First-principles data

[r2SCAN] zircon-type ZrSiO4, gap: HSE06, wavelength: 193, thickness: 500: calculated Kane energy parameter of the lowest vertical band-to-band transition = 0.03 eV
[r2SCAN+rVV10] AlGa7Be3I16 (P1, triclinic), gap: HSE06, wavelength: 589, thickness: 500: calculated Kane energy parameter of the lowest vertical band-to-band transition = 0.42 eV
[r2SCAN+D4] ThTeF2 (Pmmn), gap: HSE06, wavelength: 500, thickness: 500: calculated Kane energy parameter of the lowest vertical band-to-band transition = 0.00 eV
[r2SCAN] AlGaSiO5 (P-1, triclinic), gap: G0W0, wavelength: 589, thickness: 500: calculated Kane energy parameter of the lowest vertical band-to-band transition = 0.00 eV